compound; space group; case; method; LDA decomposition energy (compound minus competing-phase mixture) [meV/atom]
intermetallic CaNi4Ga2; P4_2/mnm, #136; compare: mixture; LDA against the same mixture; 45
strontium aluminum oxide Sr2Al2O5; Ima2, #46; compare: mixture; LDA against the same mixture; 1